Computed values

We ran PBEsol on VNi6Si (P4/mmm) and found that its elastic constant C33 is 333.3 GPa, its elastic constant C44 is 144.8 GPa, its Poisson's ratio (Hill average) is 0.298, its longitudinal speed of sound in a polycrystal is 6.769 km/s, its transverse speed of sound in a polycrystal is 3.633 km/s and its elastic Debye temperature is 550.3 K.